DFT results

layered α-lithium metaaluminate(11-20) surface (7.0 Å thick film) was studied in HSE06@PBE, where its computed smallest direct gap equals 4.914 eV.
The (11-20) surface of TlAlPAs in P3m1 (6.2 Å film) was studied in GGA-PBEsol, where its surface energy equals 0.51 J/m2.
Within r²SCAN, the Cu-Al compound CuAl4 in No. 71 is found to have a density of states within about 0.4 eV of the Fermi level of 0.384 states/eV per atom.
Within HSEsol, rock-salt lithium chloride(0 0 1) surface in No. 225 (12.7 Å thick film) is found to have an ionization energy of 8.05 eV.
Within GGA-PBEsol, a neutral Mg vacancy (site 1 of 2) in Mg4Ta2Se9 in P-3c1 (30-atom cell) (remark: doubtful: the moment doesn't fit the electron count, so bands are partly filled on this k-mesh) is found to have a net spin moment of the cell of 0.583 μB and a largest spin moment on one atom of 0.044 μB.
Within GGA-PBEsol, a free-standing 2D crystal of tin(IV) sulfide is found to have a lattice constant a of 3.646 Å and a height between the outermost atoms of 2.948 Å.
WC-type niobium mononitride(11-20) surface (10.2 Å thick film) was studied in r²SCAN, where its computed band gap equals 0.00 eV. Experimentally, bulk NbN (phase not stated) has a band gap of 0 eV (a metal, no gap).
Within GGA-PBE, a (11-20)-oriented surface of NaCrSe2 (sodium chromium selenide) in No. 166 (3.8 Å thick film) is found to have a computed band gap of 0.00 eV.
Within GGA-PBE, a substitutional Zr impurity at the Al site in GaAlO3 (gallium aluminum oxide) in No. 155 (site fraction 1/8) (remark: doubtful: it includes the strain energy of another functional's geometry) is found to have a substitution energy of 1.65 eV.
Within GGA-PBEsol, a (11-20)-oriented surface of InGaSb2 (indium gallium antimonide) in No. 156 (4.5 Å thick film) is found to have an electron affinity of 3.81 eV.
Within rev-vdW-DF2, a sheet of CrNbS2Se2 in P2/m (1 layer) is found to have a mean distance to the nearest neighbour of 2.428 Å, a height between the outermost atoms of 3.361 Å, a lattice constant a of 3.381 Å and a lattice constant b of 5.759 Å.
Within GGA-PBE, a (1 0 0)-oriented surface of Ta-W compound TaW in No. 10 (3.8 Å thick film) is found to have a mean distance to the nearest neighbour of 2.540 Å, a distance between the film's outermost nuclei of 2.485 Å and a shortest distance between two atoms of 2.323 Å.